## LiCuZr₄Sb₆ [No. 121]
SCAN results
remark: doubtful
mixing energy relative to CuZr₂Sb₃ and LiZr₂Sb₃ in the P-4m2 structure: 3.853 meV/atom